According to DFT-PBEsol, MgGa2Se4 [Fd-3m] has a V/N of 22.7 A^3/atom. According to DFT-r2SCAN, orthorhombic BiCu2In [Pmmn, orthorhombic] has a V/N of 19.8 A^3/atom. According to SevenNet-0 (machine-learned potential), cubic Ru4YLa [F-43m, cubic] has a V/N of 18.6 A^3/atom. According to optB88-vdW, tetragonal Ru2Ir [I4/mmm, tetragonal] has a V/N of 14.1 A^3/atom.